DFT results

Mo2(BO3)F3 in R32
functional: HSE06 hybrid DFT
theoretical smallest direct gap: 3.84 eV
theoretical Eg (with SOC): 3.70 eV

LiOsO4 in I-4m2
functional: HSE06 hybrid DFT
theoretical smallest direct gap: 1.95 eV

Zr2CuSi in Pnma
functional: r2SCAN meta-GGA
formation energy per atom: -0.59 eV atom⁻¹

(10-11) α-B2O3 surface in P3_121
functional: r²SCAN+rVV10
valence band maximum below the vacuum level: 8.48 eV